DFT results

Crystal, Space group, Case, Theory, Result
BaErAgS₃, "C2/m, monoclinic", -, r2SCAN, strongest infrared line 164 cm-1; strongest infrared line's intensity 597 km/mol; total infrared intensity 2302 km/mol; highest polar longitudinal frequency 297 cm-1
HoVO₄, "I4₁/a, tetragonal", at a temperature of 300 K, r2SCAN, lattice thermal conductivity within one 100 nm grain (a) 4.8 W/(m K); lattice thermal conductivity within one 100 nm grain (b) 4.8 W/(m K); lattice thermal conductivity within one 100 nm grain (c) 4.0 W/(m K)